Within r2SCAN+U, Li2MgFeF6 (lithium magnesium iron fluoride) in P1, No. 1 is found to have an electric field gradient (EFG) Vzz at magnesium nuclei of 0.36 ×10²¹ V/m², a ηQ(Mg) of 0.35, a magnitude of the Mg quadrupole coupling constant of 1.75 MHz, a highest ν_NQR(Mg) of 0.515 MHz, an electric field gradient (EFG) Vzz at iron nuclei of 18.8 ×10²¹ V/m² and a ηQ(Fe) of 0.01.